alpha-quartz SiO2 (P3221), Al dopant on a Si site complexed with a B dopant on a Si site, charge -1, spin 1/2, about C1 symmetry, nucleus: O with 1 B at 1.44 Å and 1 Si at 1.59 Å, 2.35 Å from the atom with the most spin by PBEsol on HSE06 geometries (remark: HSE06, which gave the structure, may spread the hole too far) → ¹⁷O isotropic hyperfine coupling constant -0.99 MHz, b(¹⁷O) in A∥ = a + 2b -14.1 MHz, ¹⁷O quadrupole coupling constant -5.49 MHz, Voronoi spin population of the atom 0.086 electrons